First-principles data

formula	space group	system	method	remark	result
Zn₄SeS₃	P-43m, #215	Crᵢ center, chemically ordered alloy	r²SCAN with HSE06 band edges	a lower state may be missing; less sure for a partly filled d or f shell; the host's gap may be too narrow	(2+/1+) defect level above the top of the valence band 0.98 eV; (2+/1+) defect level below the bottom of the conduction band 2.05 eV; (1+/0) defect level above the top of the valence band 2.92 eV; (1+/0) defect level below the bottom of the conduction band 0.12 eV
α-Ga2O3 (R-3c) with Cl on 1.04% of the O sites (6.5×10²⁰ cm⁻³)	-	periodic array of neutral dopants, at the undoped r2SCAN lattice, no spin-orbit coupling	LAK on r²SCAN geometries	not checked against measurements	E_F − E_C (rigid-band approximation, undoped host at the same electron concentration) 0.864 eV; electronic density of states at E_F from the undoped band structure, rigidly filled with the same number of conduction electrons 1.3e+21 per eV per cm³
the reaction CH3CH2I* → C2H5* + I* on Ru(0001) precovered with 5.9 CH3 per nm²	-	1.02 nm² cell	rev-vdW-DF2	-	C–I distance in the transition state, breaking bond 2.91 Å; imaginary frequency of the transition state (magnitude, rigid slab) 88 1/cm; net QTAIM charge on the adsorbate in the transition state -0.09 e; ZPE correction to E_a,fwd -0.10 eV
C interstitial near the nitrided SiO₂/4H-SiC interface on the polar (0001) and (000-1) faces	-	0.6 Å into the amorphous SiO2 from interface 2, the C face, (000-1), of 4H-SiC against nitrided SiO2, bonded to 2 C at charge +2, bonded to 1 C + 3 Si at charge -2, Fermi level at the VBM of 4H-SiC, against graphite	r2SCAN	one site in one model; includes a wider rearrangement of the stack; its depth differs with its charge; not checked against measurements	defect formation energy E_f for q = +2 1.64 eV; defect formation energy E_f for q = -1 4.40 eV
Cl/In₀.₅Ga₀.₅As(110) with 2.7 Cl atoms nm⁻² adsorbed on the originally clean surface	-	1.46 nm² supercell	r²SCAN+rVV10	a rebuilt layer, which a real surface needn't reach; from a provisional projection; the alloy is an ordered stand-in	mean pre-modification ICOHP of the unbroken back bonds to As for a lifted surface In atom that binds 2 added Cl -4.79 eV; mean ICOHP after surface treatment for the intact indium–arsenic back bonds of a lifted surface In attached to 2 added Cl -4.29 eV
free-standing (101) slab of polar orthorhombic (Pca21) Hf₀.₅Zr₀.₅O₂ with 8 cation layers	-	[001] polar axis, layer-by-layer Hf/Zr ordering, peroxide-type O adsorption on both faces (3 added O per face per 37 Å²)	PBEsol on r²SCAN+rVV10 geometries	not checked against measurements	energy of the parent bulk crystal relative to the bulk monoclinic (P21/c) phase 55.2 meV per cation; vacuum level step across the film (positive-polarization side minus negative-polarization side) -1.77 eV
amorphous InGaZnO4 with 6.9 OH per nm²	-	loss peak (mostly the O-H stretch of hydrogen-bonded OH bonded to Ga and In; the lower in wavenumber of 2 such) in the infrared difference spectrum (after less before, reacting groups only, field normal to the surface, 20 cm-1 line width) of the step O-H* + O-SiH2(NEt2)* → (O)2SiH2* + HNEt2 (earlier: SiH2(NEt2)2 binds at O-H and loses NEt2 as HNEt2), 1.2 nm² cell	r²SCAN+rVV10	not checked against measurements; one small patch, and a learned potential made the glass; the product may have lower forms	equivalent single-line IR intensity of the bleach (peak-height basis, per cell) 230 km/mol
gas-phase dissociation MgCp(SiMe3)⁻ → MgCp + SiMe3⁻	-	-	ωB97M-V//ωB97X-D3(BJ)	not checked against measurements; the ion is at best metastable	fragmentation energy at 0 K 1.61 eV
crystalline ZnTe (F-43m) containing 6.25 Al_Zn impurities per hundred Zn sites (1.1×10²¹ cm⁻³)	-	ordered doping with neutral centers, lattice parameters constrained to undoped r2SCAN+rVV10 values, excluding spin-orbit coupling	LAK on r²SCAN geometries	not checked against measurements	energy of the L valley above the CBM (undoped) 0.256 eV; shift of the L-point conduction band valley relative to E_C after doping -0.010 eV
adlayer of atomic Cu on Al/Cu-terminated θ-CuAl2(101)	-	supercell area of 1.41 nm²	r²SCAN+rVV10//rev-vdW-DF2	not checked against measurements	average formation energy per adsorbate at a coverage of 0.7 nm⁻², relative to bulk Cu -0.02 eV
α-cristobalite SiO2(101) with 4.9 single silanols per nm²	-	Cu atom (in C5H7CuO2; bonded to 2 O, and to O of the surface) of the adsorbed product of the step O-H* + Cu(acac)2 → O-Cu(acac)* + Hacac, coverage 0.61 per nm²	r²SCAN+rVV10	the product may have lower forms	minimum bond distance r_min(Cu–O) 1.85 Å; largest bonded Cu–O distance 1.89 Å; d(Cu–O_surf) 1.79 Å; height along the surface normal, measured from the adsorbate-free slab's topmost heavy atom 1.1 Å
rutile TiO2 with 1 Sc for Ti and 1 V for Ti in 16 formula units	-	lowest arrangement found, stress-free, space group Cm, the ideal rutile cell's axes a ≤ b, single domain at 0 K and fixed strain	LDA	the same calculation in r2SCAN+rVV10 missed its lab check; the cell is polar, so this may be a frozen ferroelectric's response; undoped rutile TiO2 comes out much too soft	smallest principal component of the static permittivity tensor 157; median eigenvalue of the static permittivity tensor ε_s 159; maximum static dielectric eigenvalue ε_max 220
molybdenum hemicarbide	Pbcn, #60	Rh_{C} center, element-rich limits at μ_i = μ_i(pure element) or where a vacancy formation energy reaches zero, other compounds neglected	RPBE on r²SCAN geometries	not checked against measurements	Rh impurity formation energy in the Mo-rich limit, referenced to bulk Rh 4.19 eV; Rh impurity formation energy in the C-rich limit, referenced to bulk Rh 4.74 eV
H-covered Si(111)	-	reaction Cl(g) + H* → HCl(g) (abstraction by a radical) at a surface Si atom, 1.15 nm² cell	rev-vdW-DF2//r²SCAN+rVV10	not checked against measurements; other bonds change too; the surface has already gained unpaired spins	pre-reaction adsorption energy (negative = energetically favorable) -1.64 eV
alpha-aluminium oxide	-	Ge_{Al}–Y_{Al} pair, charge 0, spin 1/2, about C3 symmetry, nucleus: Al with 6 O at 1.83 to 2.00 Å, 3.6 Å from the atom with the most spin, mean of 3 alike	HSE06	this charge is never the stable one; the isotropic part lacks core polarization	a_iso(²⁷Al) 7.76 MHz; ²⁷Al dipolar hyperfine coupling b (A_∥ = a_iso + 2b) 0.72 MHz
aqueous conversion of [Ce(NO3)(H2O)7]²⁺ (capped square antiprismatic, doublet, ligand bound by 2 O) to [Ce(NO3)(H2O)6]²⁺ (dodecahedral, doublet, ligand bound by 2 O)	-	balanced by liquid water; ligand, in any protonation state: nitrate	PBE0-D3(BJ)/SMD//B3LYP-D4 with no outer waters	not checked against measurements	change in standard Gibbs free energy at 25 °C -2.1 kJ/mol